DFT results

Si(100)-(2×1), with one NH2 and one H on each dimer, and every NH2 on the same side of the row, surface Si atom (bonded to N and Si, and to F and N of the adsorbate; 0.4 Å below the adsorbate-free surface's top heavy atom) beside reacted NF3 (split into N (on Si) and 3 × F (on Si)), coverage 0.85 per nm² | r2SCAN+rVV10 (remark: other products may be lower) | Si–N bond length 1.69 Å | silicon–silicon bond length 2.41 Å | substrate–adsorbate bond distance d(Si–F) 1.62 Å | substrate–adsorbate bond distance d(Si–N) 1.77 Å